Compound	Space group	Theory	Mean atomic volume [Å^3/atom]
Hf2AlMgN4	P4/mmm, tetragonal	r²SCAN	10.6
NbTiCN	P4/mmm, tetragonal	r²SCAN	10.4